With r2SCAN shifted to the HSE06 gap, we obtain for Na2MnGaS4 in I-4, no. 82 a calculated onset above band gap of 0.06 eV, an onset of direct absorption at 10 per μm of 1.99 eV, a direct absorption at 589 nm of 17 per μm and an efficiency of an ideal solar cell 0.5 μm thick by direct absorption of 24.4 %.